Computed values

We ran r2SCAN+SOC on BeSiZr (P63/mmc, No. 194) (remark: The undoped crystal's own electrons and holes change the coefficient by 10 μV/K or more up to 10²¹ per cm³ at 300 K, up to 10²¹ at 600 K and up to 10²¹ at 900 K, and the second set's often at heavier doping and lower temperature too. Those values, of which some even have their sign reversed, hang on the overlap, and on giving electrons and holes the same relaxation time. HSE06 gives these bands no gap) and found that its intrinsic charge-carrier density (ni, 300 K) is 3.7e+20 per cm³, its intrinsic charge-carrier density (ni, 600 K) is 4.8e+20 per cm³ and its intrinsic charge-carrier density (ni, 900 K) is 6.3e+20 per cm³.

When Li3NaSi6 (Pnma, No. 62) is calculated with r2SCAN+SOC (remark: The undoped crystal's own electrons and holes change the coefficient by 10 μV/K or more up to 10¹⁸ per cm³ at 300 K, up to 10¹⁹ at 600 K and up to 10²⁰ at 900 K, and the second set's often at heavier doping and lower temperature too. Those values hang on the gap, and on giving electrons and holes the same relaxation time. r2SCAN usually makes a gap too narrow. HSE06 gives these bands a gap of 0.47 eV), the intrinsic charge-carrier density (ni, 300 K) is 1.9e+17 per cm³, the intrinsic charge-carrier density (ni, 600 K) is 6.4e+18 per cm³ and the intrinsic charge-carrier density (ni, 900 K) is 2.7e+19 per cm³.

We ran HSE06+SOC on Al3B2Ru4 (P4/mmm, No. 123) and found that its intrinsic charge-carrier density (ni, 300 K) is 3.6e+21 per cm³, its intrinsic charge-carrier density (ni, 600 K) is 3.7e+21 per cm³ and its intrinsic charge-carrier density (ni, 900 K) is 3.8e+21 per cm³.

We ran HSE06+SOC on K3As (P63/mmc) and found that its intrinsic charge-carrier density (ni, 600 K) is 1.4e+17 per cm³ and its intrinsic charge-carrier density (ni, 900 K) is 2.3e+18 per cm³.

When Ag5Ba2S6Y (C2/m, No. 12) is calculated with r2SCAN+SOC, the intrinsic charge-carrier density (ni, 900 K) is 4.4e+15 per cm³.

We ran HSE06+SOC on CaS3Ti (Pnma, No. 62) and found that its intrinsic charge-carrier density (ni, 600 K) is 4.2e+15 per cm³ and its intrinsic charge-carrier density (ni, 900 K) is 2.4e+17 per cm³.

When Bi2Se7Sn4 (C2/m, No. 12) is calculated with r2SCAN+SOC (remark: The undoped crystal's own electrons and holes change the coefficient by 10 μV/K or more up to 10²⁰ per cm³ at 300 K, up to 10²⁰ at 600 K and up to 10²¹ at 900 K, and the second set's often at heavier doping and lower temperature too. Those values, of which some even have their sign reversed, hang on the overlap, and on giving electrons and holes the same relaxation time. r2SCAN can close a real gap. HSE06 gives these bands no gap), the intrinsic charge-carrier density (ni, 300 K) is 3.8e+19 per cm³, the intrinsic charge-carrier density (ni, 600 K) is 1.2e+20 per cm³ and the intrinsic charge-carrier density (ni, 900 K) is 2.2e+20 per cm³.

When Cu2CdSiTe2S2 (Fmm2) is calculated with r2SCAN+SOC (remark: The undoped crystal's own electrons and holes change the coefficient by 10 μV/K or more up to 10¹⁸ per cm³ at 600 K and up to 10¹⁹ at 900 K, and the second set's often at heavier doping and lower temperature too. Those values, of which some even have their sign reversed, hang on the gap, and on giving electrons and holes the same relaxation time. r2SCAN usually makes a gap too narrow. HSE06 gives these bands a gap of 1.14 eV), the intrinsic charge-carrier density (ni, 600 K) is 1e+17 per cm³ and the intrinsic charge-carrier density (ni, 900 K) is 1.8e+18 per cm³.

When Ga2STe2 (Imm2, No. 44) is calculated with r2SCAN+SOC, the intrinsic charge-carrier density (ni, 900 K) is 4.2e+15 per cm³.

When AsGeP (P21, No. 4) is calculated with HSE06+SOC, the intrinsic charge-carrier density (ni, 900 K) is 1.2e+16 per cm³.

When zinc-blende PoZn is calculated with r2SCAN+SOC (remark: The undoped crystal's own electrons and holes change the coefficient by 10 μV/K or more up to 10¹⁹ per cm³ at 300 K, up to 10¹⁹ at 600 K and up to 10²⁰ at 900 K, and the second set's often at heavier doping and lower temperature too. Those values, of which some even have their sign reversed, hang on the gap, and on giving electrons and holes the same relaxation time. r2SCAN can close a real gap. HSE06 gives these bands no gap), the intrinsic charge-carrier density (ni, 300 K) is 1.2e+18 per cm³, the intrinsic charge-carrier density (ni, 600 K) is 3.9e+18 per cm³ and the intrinsic charge-carrier density (ni, 900 K) is 8.3e+18 per cm³.

When MgCuAs (P4/nmm) is calculated with r2SCAN+SOC (remark: The undoped crystal's own electrons and holes change the coefficient by 10 μV/K or more up to 10¹⁹ per cm³ at 300 K, up to 10²⁰ at 600 K and up to 10²⁰ at 900 K, and the second set's often at heavier doping and lower temperature too. Those values hang on the gap, and on giving electrons and holes the same relaxation time. r2SCAN usually makes a gap too narrow. HSE06 gives these bands a gap of 0.16 eV), the intrinsic charge-carrier density (ni, 300 K) is 2.5e+18 per cm³, the intrinsic charge-carrier density (ni, 600 K) is 1.9e+19 per cm³ and the intrinsic charge-carrier density (ni, 900 K) is 4.9e+19 per cm³.

When CdO3Pb (Pnma, No. 62) is calculated with HSE06+SOC, the intrinsic charge-carrier density (ni, 600 K) is 2.4e+16 per cm³ and the intrinsic charge-carrier density (ni, 900 K) is 7e+17 per cm³.

When Mg2TiRh5B2 (P4/mbm) is calculated with HSE06+SOC, the intrinsic charge-carrier density (ni, 300 K) is 3.8e+21 per cm³, the intrinsic charge-carrier density (ni, 600 K) is 3.9e+21 per cm³ and the intrinsic charge-carrier density (ni, 900 K) is 3.9e+21 per cm³.

When BiCa3P (Pnma, No. 62) is calculated with HSE06+SOC, the intrinsic charge-carrier density (ni, 600 K) is 2.5e+14 per cm³ and the intrinsic charge-carrier density (ni, 900 K) is 3e+16 per cm³.

We ran HSE06+SOC on MgHg2Cd2Se5 (I-4m2) and found that its intrinsic charge-carrier density (ni, 600 K) is 3.1e+15 per cm³ and its intrinsic charge-carrier density (ni, 900 K) is 1.1e+17 per cm³.

When H2Na2Pd (I4/mmm, No. 139) is calculated with HSE06+SOC, the intrinsic charge-carrier density (ni, 300 K) is 1.8e+20 per cm³, the intrinsic charge-carrier density (ni, 600 K) is 2.1e+20 per cm³ and the intrinsic charge-carrier density (ni, 900 K) is 2.5e+20 per cm³.

When BaSr2Te3 (P-3m1, No. 164) is calculated with r2SCAN+SOC, the intrinsic charge-carrier density (ni, 900 K) is 1.5e+15 per cm³.

When AgAsIn2S2 (I-4m2, No. 119) is calculated with r2SCAN+SOC (remark: The undoped crystal's own electrons and holes change the coefficient by 10 μV/K or more up to 10¹⁹ per cm³ at 600 K and up to 10²⁰ at 900 K, and the second set's often at heavier doping and lower temperature too. Those values, of which some even have their sign reversed, hang on the gap, and on giving electrons and holes the same relaxation time. r2SCAN usually makes a gap too narrow. HSE06 gives these bands a gap of 0.77 eV), the intrinsic charge-carrier density (ni, 300 K) is 2.1e+16 per cm³, the intrinsic charge-carrier density (ni, 600 K) is 9.5e+17 per cm³ and the intrinsic charge-carrier density (ni, 900 K) is 4.8e+18 per cm³.

When chalcopyrite GeMgSb2 is calculated with r2SCAN+SOC (remark: The undoped crystal's own electrons and holes change the coefficient by 10 μV/K or more up to 10¹⁸ per cm³ at 600 K and up to 10¹⁹ at 900 K, and the second set's often at heavier doping and lower temperature too. Those values hang on the gap, and on giving electrons and holes the same relaxation time. r2SCAN usually makes a gap too narrow. HSE06 gives these bands a gap of 0.87 eV), the intrinsic charge-carrier density (ni, 300 K) is 4.6e+13 per cm³, the intrinsic charge-carrier density (ni, 600 K) is 8.3e+16 per cm³ and the intrinsic charge-carrier density (ni, 900 K) is 1.6e+18 per cm³.

We ran r2SCAN+SOC on MgP2Zn2 (P-3m1, No. 164) (remark: The undoped crystal's own electrons and holes change the coefficient by 10 μV/K or more up to 10¹⁸ per cm³ at 900 K, and the second set's often at heavier doping and lower temperature too. Those values hang on the gap, and on giving electrons and holes the same relaxation time. r2SCAN usually makes a gap too narrow. HSE06 gives these bands a gap of 1.22 eV) and found that its intrinsic charge-carrier density (ni, 600 K) is 1.2e+16 per cm³ and its intrinsic charge-carrier density (ni, 900 K) is 4.6e+17 per cm³.

We ran r2SCAN+SOC on CuHg2InS4 (Pmn21, No. 31) (remark: The undoped crystal's own electrons and holes change the coefficient by 10 μV/K or more up to 10¹⁹ per cm³ at 300 K, up to 10²⁰ at 600 K and up to 10²⁰ at 900 K, and the second set's often at heavier doping and lower temperature too. Those values, of which some even have their sign reversed, hang on the gap, and on giving electrons and holes the same relaxation time. r2SCAN usually makes a gap too narrow. HSE06 gives these bands a gap of 0.73 eV) and found that its intrinsic charge-carrier density (ni, 300 K) is 1.2e+18 per cm³, its intrinsic charge-carrier density (ni, 600 K) is 6e+18 per cm³ and its intrinsic charge-carrier density (ni, 900 K) is 1.6e+19 per cm³.

We ran r2SCAN+SOC on Ag2GeHgSSe3 (Cm, No. 8) (remark: The undoped crystal's own electrons and holes change the coefficient by 10 μV/K or more up to 10¹⁹ per cm³ at 600 K and up to 10²⁰ at 900 K, and the second set's often at heavier doping and lower temperature too. Those values, of which some even have their sign reversed, hang on the gap, and on giving electrons and holes the same relaxation time. r2SCAN usually makes a gap too narrow. HSE06 gives these bands a gap of 0.82 eV) and found that its intrinsic charge-carrier density (ni, 300 K) is 9.9e+15 per cm³, its intrinsic charge-carrier density (ni, 600 K) is 8.1e+17 per cm³ and its intrinsic charge-carrier density (ni, 900 K) is 5e+18 per cm³.

When O4PtSn (I41md, No. 109) is calculated with r2SCAN+SOC (remark: The undoped crystal's own electrons and holes change the coefficient by 10 μV/K or more up to 10¹⁸ per cm³ at 900 K, and the second set's often at heavier doping and lower temperature too. Those values hang on the gap, and on giving electrons and holes the same relaxation time. r2SCAN usually makes a gap too narrow. HSE06 gives these bands a gap of 2.63 eV), the intrinsic charge-carrier density (ni, 900 K) is 2e+17 per cm³.

We ran r2SCAN+SOC on Cu2In2TeS3 (C2) (remark: The undoped crystal's own electrons and holes change the coefficient by 10 μV/K or more up to 10¹⁹ per cm³ at 600 K and up to 10²⁰ at 900 K, and the second set's often at heavier doping and lower temperature too. Those values, of which some even have their sign reversed, hang on the gap, and on giving electrons and holes the same relaxation time. r2SCAN usually makes a gap too narrow. HSE06 gives these bands a gap of 1.01 eV) and found that its intrinsic charge-carrier density (ni, 300 K) is 9.4e+15 per cm³, its intrinsic charge-carrier density (ni, 600 K) is 7.7e+17 per cm³ and its intrinsic charge-carrier density (ni, 900 K) is 4.7e+18 per cm³.

We ran r2SCAN+SOC on BaAlSiH (P3m1) (remark: The undoped crystal's own electrons and holes change the coefficient by 10 μV/K or more up to 10¹⁹ per cm³ at 900 K, and the second set's often at heavier doping and lower temperature too. Those values hang on the gap, and on giving electrons and holes the same relaxation time. r2SCAN usually makes a gap too narrow. HSE06 gives these bands a gap of 1.18 eV) and found that its intrinsic charge-carrier density (ni, 600 K) is 1.3e+16 per cm³ and its intrinsic charge-carrier density (ni, 900 K) is 5.6e+17 per cm³.

When Ag2In2S3Te (C2, No. 5) is calculated with r2SCAN+SOC (remark: The undoped crystal's own electrons and holes change the coefficient by 10 μV/K or more up to 10¹⁹ per cm³ at 900 K, and the second set's often at heavier doping and lower temperature too. Those values hang on the gap, and on giving electrons and holes the same relaxation time. r2SCAN usually makes a gap too narrow. HSE06 gives these bands a gap of 1.29 eV), the intrinsic charge-carrier density (ni, 600 K) is 1.4e+16 per cm³ and the intrinsic charge-carrier density (ni, 900 K) is 3.8e+17 per cm³.

When CuAl3P2Se2 (P-4m2) is calculated with r2SCAN+SOC (remark: The undoped crystal's own electrons and holes change the coefficient by 10 μV/K or more up to 10¹⁸ per cm³ at 900 K, and the second set's often at heavier doping and lower temperature too. Those values hang on the gap, and on giving electrons and holes the same relaxation time. r2SCAN usually makes a gap too narrow. HSE06 gives these bands a gap of 1.87 eV), the intrinsic charge-carrier density (ni, 600 K) is 1.9e+15 per cm³ and the intrinsic charge-carrier density (ni, 900 K) is 1.7e+17 per cm³.

When Se2Th (Pnma, No. 62) is calculated with r2SCAN+SOC (remark: The undoped crystal's own electrons and holes change the coefficient by 10 μV/K or more up to 10¹⁸ per cm³ at 900 K, and the second set's often at heavier doping and lower temperature too. Those values hang on the gap, and on giving electrons and holes the same relaxation time. r2SCAN usually makes a gap too narrow. HSE06 gives these bands a gap of 1.03 eV), the intrinsic charge-carrier density (ni, 600 K) is 2.1e+16 per cm³ and the intrinsic charge-carrier density (ni, 900 K) is 5.8e+17 per cm³.

We ran r2SCAN+SOC on BRh (P63/mmc, No. 194) (remark: The undoped crystal's own electrons and holes change the coefficient by 10 μV/K or more up to 10²¹ per cm³ at 300 K, up to 10²¹ at 600 K and up to 10²¹ at 900 K, and the second set's often at heavier doping and lower temperature too. Those values hang on the overlap, and on giving electrons and holes the same relaxation time. r2SCAN can close a real gap. HSE06 gives these bands no gap) and found that its intrinsic charge-carrier density (ni, 300 K) is 3e+21 per cm³, its intrinsic charge-carrier density (ni, 600 K) is 3e+21 per cm³ and its intrinsic charge-carrier density (ni, 900 K) is 3.1e+21 per cm³.

When CaCd2P2 (P-3m1, No. 164) is calculated with r2SCAN+SOC, the intrinsic charge-carrier density (ni, 900 K) is 1.4e+16 per cm³.

When PdSiSe3 (C2/m) is calculated with r2SCAN+SOC (remark: The undoped crystal's own electrons and holes change the coefficient by 10 μV/K or more up to 10¹⁸ per cm³ at 900 K, and the second set's often at heavier doping and lower temperature too. Those values hang on the gap, and on giving electrons and holes the same relaxation time. r2SCAN usually makes a gap too narrow. HSE06 gives these bands a gap of 1.82 eV), the intrinsic charge-carrier density (ni, 600 K) is 2.5e+15 per cm³ and the intrinsic charge-carrier density (ni, 900 K) is 2.4e+17 per cm³.